Q: What does HSE06 give for BaMg2Bi2 in P-3m1?
A: The calculated VBM–CBM gap is 1.06 eV.

Q: What does PBE, from the Fermi surface give for Ti4Ru3Cu2 in I4/mmm?
A: The average plasma frequency is 3.26 eV.

Q: What does PBEsol, for the best-conducting or the mean polarisation give for NaHg<sub>3</sub> in P6<sub>3</sub>/mmc (wavelength: 800, thickness: 10)?
A: The first plasmon energy E<sub>p</sub> (best-conducting or mean polarisation) is 8.29 eV.

Task: estimate the r2SCAN+rVV10 result for Zn<sub>2</sub>SbI in I-42d.
Answer: conduction-band effective mass 0.14 m_0